Calculated properties

compound  case  theory  remark  ⁶⁷Zn A-tensor principal value closest to zero [MHz]  middle ⁶⁷Zn A-tensor principal value (ordered by magnitude) [MHz]  ⁶⁷Zn A-tensor principal value (largest by magnitude) [MHz]
zinc oxide  vacancy–Li defect pair (V_Zn–Li_Zn), charge -2, spin 1/2, about C1 symmetry, nucleus: Zn with 4 O at 1.94 to 1.99 Å, 3.48 Å from the atom with the most spin  HSE  the isotropic part lacks core polarization  -0.80  -1.05  -1.11